1. Pd2Ga (Pnma), r2SCAN structure, axes b < a < c: r2SCAN areal ballistic conductance for transport normal to the (111) plane 0.596 ×10¹⁵ S/m²
2. tetragonal Hg2Na3 (P42/mnm), r2SCAN structure: r2SCAN areal ballistic conductance for transport normal to the (001) plane 0.357 ×10¹⁵ S/m², areal ballistic conductance for transport normal to the (100) plane 0.222 ×10¹⁵ S/m², areal ballistic conductance for transport normal to the (110) plane 0.226 ×10¹⁵ S/m², areal ballistic conductance for transport normal to the (101) plane 0.325 ×10¹⁵ S/m², areal ballistic conductance for transport normal to the (111) plane 0.304 ×10¹⁵ S/m²
3. tetragonal Cu8BaAs4 (I4/m), r2SCAN structure: r²SCAN + SOC areal ballistic conductance for transport normal to the (001) plane 0.466 ×10¹⁵ S/m², areal ballistic conductance for transport normal to the (100) plane 0.229 ×10¹⁵ S/m², areal ballistic conductance for transport normal to the (110) plane 0.235 ×10¹⁵ S/m², areal ballistic conductance for transport normal to the (101) plane 0.451 ×10¹⁵ S/m², areal ballistic conductance for transport normal to the (111) plane 0.436 ×10¹⁵ S/m²
4. Sc5Pt9Si7 (P-6), r2SCAN structure: r²SCAN + SOC areal ballistic conductance for transport normal to the (0001) plane 0.150 ×10¹⁵ S/m², areal ballistic conductance for transport normal to the (10-10) plane 0.0814 ×10¹⁵ S/m², areal ballistic conductance for transport normal to the (11-20) plane 0.0820 ×10¹⁵ S/m², areal ballistic conductance for transport normal to the (10-11) plane 0.141 ×10¹⁵ S/m²